We ran DFT-PBE on γ-TiAl (space group P4/mmm) and found that its out-of-plane (c-axis) ρλ product is 10.64 10⁻¹⁶ Ω m² and its ΔE_mix vs. Fm-3m Al and Fm-3m Ti is -437.0 meV atom⁻¹.